When AgClHgTe [#129] is calculated with HSE06, the computed band gap is 0.59 eV.

We ran GW (G₀W₀@r2SCAN) on MgSO4 [Cmcm] and found that its computed band gap is 9.73 eV.

We ran r2SCAN+rVV10 on Cs2AuICl6 [I4/mmm] and found that its computed band gap is 1.15 eV.

When Sr5Cu2F12 [P4/mmm] is calculated with r2SCAN+rVV10, the computed band gap is 2.23 eV.

We ran HSE06 on CdPbSe4Tl2 [#23] and found that its computed band gap is 0.25 eV.

When Ag2Cl6Re [#148] is calculated with r2SCAN+rVV10, the computed band gap is 1.46 eV.

We ran r2SCAN on Re3RuSiV3 [#166] (NM calculation) and found that its computed band gap is 0.00 eV.

We ran HSE06 on Lu2NaNbO6 [#146] and found that its computed band gap is 5.69 eV.

We ran DD-RSH-CAM with spin-orbit coupling on B3GeNa [#166] and found that its computed band gap is 3.51 eV.

When Cl6CsMoV [#156] is calculated with r2SCAN+rVV10, the computed band gap is 1.51 eV.

We ran PBE on Cu10Ir5Ru2Ta3 [#123] and found that its computed band gap is 0.00 eV.

We ran r2SCAN on Co2CuNaO4 [#164] and found that its computed band gap is 1.19 eV.